Calculated properties

α-quartz SiO2 (P3221, No. 154), pair made of zirconium at the silicon position and an oxygen vacancy, total spin moment of 0 μB in the 0 charge state and 1 μB in the -1 charge state
functional: DD-r²SCAN + one-dimensional multiphonon theory with HSE06 coupling
remark: from an extrapolated curve; such values missed their lab check badly, and real capture can be far faster
direct NMP electron capture cross section, 300 K, charge state 0: 7.1e-18 cm²

Zn at the coincidence interface of Ru(0001) with N-terminated wurtzite AlN(000-1), one solute atom per 0.76 nm², matched at 4:3 surface cells, rotated by 30°, AlN strained by 0.5% and 0.5%
functional: RPBE
remark: the same calculation in r2SCAN missed its lab check; an idealized interface, with no sites tried inside the AlN; includes a transfer of charge that parted faces wouldn't have
change in Griffith work of interfacial separation per solute atom (Rice-Wang, negative if embrittling), solute on the AlN fracture surface: -1.71 eV

InAlP2 (P-4m2), Mn on In's site
functional: HSE06
remark: this method missed its lab check on levels
300 K emission peak width (FWHM) for capture of a CBM electron by the 0 charge state: 0.27 eV

Mo(110) with no preadsorbed species, band of the antisymmetric stretch of H bonded to Mo and Si (mixed with the symmetric stretch of H bonded to Mo and Si; the higher in wavenumber of 2 such; one mode per cell) at the reacting site before the step SiH2Cl* → SiH2* + Cl* (earlier: SiH2Cl2 dissociates at its bond to Cl), cell area 1.1 nm²
functional: PBEsol
remark: not checked against measurements
IR intensity per cell with the field normal to the surface: 2.5 km/mol

rutile GeO2 (P42/mnm, No. 136), diffusion of the Cl_O-V_O complex, path: the lowest for long-range travel, charge +3
functional: r²SCAN
remark: the pair may not be bound; a rival form or path lies close; not checked against measurements
migration volume (positive if pressure raises the barrier): 1.9 Å^3
biaxial strain sensitivity of the activation energy for migration, (001) plane, tension positive: -20 meV/%
minimum strain derivative of the migration barrier over orientations, uniaxial stress along [100] (tensile strain positive): -40 meV/%
maximum strain derivative of the migration barrier over orientations, uniaxial stress along [100] (tensile strain positive): 30 meV/%

amorphous indium-gallium oxide (1:1 In:Ga), O atom (bonded to 3 In and 1 Ga; 3.21 Å from the defect) at an O vacancy (charge +2; the missing O was bonded to 1 In and 2 Ga; nearest metals Ga at 1.8 Å, Ga at 2.3 Å, In at 2.5 Å, In at 3.1 Å and In at 3.4 Å)
functional: r²SCAN
remark: not checked against measurements; a learned potential made the glass; without the cell's charged background, about 0.2 eV higher per unit of positive charge; with the core hole its sign may differ
O 1s binding energy shift without final-state effects, relative to the O average in the defect-free film: 0.05 eV
initial-state O 1s core-level binding energy shift relative to the same atom in the defect-free structure: -0.70 eV

Ta on Mo's site in free-standing monolayer MoS2 (2H) under 2% biaxial compression
functional: dielectric-dependent range-separated hybrid r²SCAN
remark: depends on the cell's size; a charge is only barely stable; such values missed their lab check
donor level (0/+) above E_v: 0.09 eV
donor ionization energy (0/+): 2.93 eV
charge-state transition energy E(+1/0) on the absolute vacuum scale: -6.49 eV

wurtzite ZnO (P63mc, No. 186), pair made of sulfur at the oxygen position and a zinc vacancy, charge 0, Cs symmetry, atom: the defect's S, with 1 O and 2 Zn as neighbours
functional: r²SCAN
ω_E (stiffest axis, all other atoms clamped): 368 cm^-1
single-atom vibrational frequency along the axis of intermediate stiffness with all other atoms frozen: 288 cm^-1
lowest vibrational wavenumber from the single-atom partial Hessian (all other atoms frozen): 282 cm^-1

hydroxylated α-Al2O3(0001), with 15.3 bridging OH per nm², band of the bend of OH bonded to two Al and Ru (the lower in wavenumber of 2 such; one mode per cell) at the reacting site after the step Ru(dmbd)(CO)3 → Ru(dmbd)(CO)2* + CO (dmbd = 2,3-dimethylbutadiene), 1.4 nm² cell
functional: rev-vdW-DF2
remark: not checked against measurements; the product may have lower forms
IR intensity per cell with the field normal to the surface: 0.1 km/mol

4H-SiC (P63mc, No. 186), pair made of beryllium at the silicon position and vanadium at the silicon position, 4H polytype, charge 0, spin 1/2, on the hexagonal site of Si and the quasi-cubic site of Si, about C1 symmetry, nucleus: C with 1 Be at 1.82 Å and 3 Si at 1.85 to 1.87 Å, 3.19 Å from the atom with the most spin
functional: HSE06
smallest-magnitude principal value of the ¹³C hyperfine tensor: 7.26 MHz
middle principal component of the carbon-13 HFC tensor (ordered by magnitude): 7.43 MHz
largest-magnitude principal value of the ¹³C hyperfine tensor: 31.4 MHz
core polarisation term of the ¹³C isotropic HFCC: -8.76 MHz

methyl-terminated OSG (SiCOH) with Me/Si ≈ 0.33 (Si30C10O55H30 cell), reaction Si-CH3 + CH3OH → Si-OCH3 + CH4 of one molecule with one Si-CH3 bond, lowest obtained in a survey of bonds of the same type
functional: rev-vdW-DF2 on r²SCAN+rVV10 geometries
remark: barely checked against measurements; the glass is a bond-switching model; probably about 0.2 eV too low, to judge by coupled cluster on molecules
E_TS (vs. free gas + empty glass): 1.28 eV

the transition state of the gas-phase protolysis GeClI3 + HI → GeI4 + HCl, singlet path
functional: ωB97X-D3(BJ)
length of the forming H–Cl bond: 1.45 Å
Mayer bond order of the forming H-Cl bond: 0.59

Si–N bond-breaking reaction between H3PO4 and SiF3-NHSi(OH)3 (silicon nitride in the cluster approximation) under aqueous conditions, 3 additional explicit H₂O, etchant at 1 mol L⁻¹, associative reaction path
functional: PBE0-D3(BJ)/SMD//B3LYP-D4
remark: this method missed its lab check
ΔG_TS4 relative to the sum of the isolated reactants (H transfer, T = 25 °C): -21.2 kJ mol⁻¹
ΔG for forming the fourth intermediate, an adduct, from the isolated reactants at 25 °C: -20.8 kJ mol⁻¹
free-energy difference at 25 °C (fifth transition state, with Si–N cleavage, minus separated reactants): 4.7 kJ mol⁻¹
ΔG(separated reactants → product complex) at 25 °C: -39.9 kJ mol⁻¹

cleavage of Al(CH3)2Cl* into Al(CH3)2* and Cl* on the (110) face of Al/Ni-terminated NiAl predosed with 2.4 acac per square nanometre, 1.64 nm² cell, acac: acetylacetonate
functional: rev-vdW-DF2
remark: the saddle has no imaginary mode on a rigid slab
d(Al–Cl) at the transition state for the bond being cleaved: 2.65 Å
Bader charge on the adsorbate in the transition state (net): -0.18 e
ZPE correction to E_a,fwd: -0.01 eV

the reaction TaI5* → TaI4* + I* on Al-terminated Al3Ta(110) precovered with 5.0 C2H5 per nm², 1.4 nm² cell
functional: r²SCAN+rVV10//rev-vdW-DF2
remark: the same calculation in rev-vdW-DF2 missed its lab check on clean surfaces' barriers; the layer rearranges into a higher form than its reference, and a lower one may exist; any barrier to entering the layer is left out
E_TS relative to the gas-phase reactant: -0.43 eV

Mo_i in amorphous ZrO2, charge state +2, E_F at midgap, averaged over the lowest-energy site of each cell
functional: r²SCAN
remark: not checked against measurements; a learned potential made the glass; charge or spin leaves the guest in some cells
solution energy relative to bulk Mo: 0.61 eV
solution energy relative to a free Mo atom: -5.00 eV